Computed values

Formula & Case & Functional & Remark & Result \\
\hline
gaseous W(SiMe3)F5⁻ & doublet, anion of: pentafluoro(trimethylsilyl)tungsten & ωB97X-D3(BJ) & - & interatomic distance d(W-Si) 2.548 angstrom; shortest central atom–ligand distance d(W–F) 1.866 angstrom; center-to-ligand d_max(W–F) 1.955 angstrom; minimum F-W-F angle 79 degrees; θ_max(F–W–F) 170 degrees; minimum bond angle θ(F–W–Si) 74 degrees \\
the gas-phase silylation WH2Cp2 + SiH2Cl2 → WH(SiHCl2)Cp2 + H2 & - & ωB97X-D3(BJ) & - & length of the new tungsten–silicon bond in the first reaction product 2.47 angstrom; W–Si Mayer bond order in the first product (new bond) 0.95; Hirshfeld charge of W in the first product 0.15 e; newly formed H–H bond length in the second product 0.76 angstrom; Mayer bond order of the newly formed hydrogen–hydrogen bond in the second product 1.00 \\
the gas-phase silylation WH2Cp2 + SiH4 → WH2(SiH3)Cp + CpH & - & ωB97X-D3(BJ) & a ground state's spin is unsure & length of the new tungsten–silicon bond in the first reaction product 2.53 angstrom; W–Si Mayer bond order in the first product (new bond) 0.97; Hirshfeld charge of W in the first product 0.27 e \\